First-principles data

crystal & symmetry & system & functional & remark & result \\
\hline
4H-SiC & P63mc & S on Si's site, 4H polytype, charge -1, spin 1/2, on the quasi-cubic site of Si, about Cs symmetry, nucleus: C with 3 Si at 1.86 to 1.88 Å and 1 S at 1.92 Å, with the most spin, mean of 2 alike & DD-PBE0 on HSE06 geometries & - & isotropic ¹³C hyperfine coupling constant 112 MHz; dipolar part of the ¹³C hyperfine interaction, (A∥ − A$_{iso}$)/2 16.5 MHz; net unpaired spin inside the atomic Voronoi polyhedron 0.191 electrons \\
cubic diamond (carbon) & - & technetium substitutional, charge +1, spin 1, about Td symmetry, nucleus: C with 3 C at 1.51 Å and 1 Tc at 1.84 Å, 1.84 Å from the atom with the most spin, mean of 4 alike & r²SCAN on HSE06 geometries & in a test radical the isotropic part was over 25% off the all-electron value & isotropic ¹³C hyperfine coupling constant -12.6 MHz; dipolar part of the ¹³C hyperfine interaction, (A∥ − A$_{iso}$)/2 0.05 MHz \\